First-principles data

At the r²SCAN level, a vacancy of Ga in InGaZnO4 (space group P2/m) (with its cations ordered, in its lowest form at each charge) (remark: not checked against measurements) shows a lowest principal value of the elastic dipole (positive if it expands the crystal) (charge -3, Fermi level at the valence band top) of -4.4 eV, a middle principal value of the elastic dipole (positive if it expands the crystal) (charge -3, Fermi level at the valence band top) of 7.5 eV and a highest principal value of the elastic dipole (positive if it expands the crystal) (charge -3, Fermi level at the valence band top) of 13.0 eV. According to ωB97X-D3(BJ), gaseous SiHFI⁻ (singlet, anion of: fluoroiodosilyl radical) has a zero-point energy of 0.285 eV.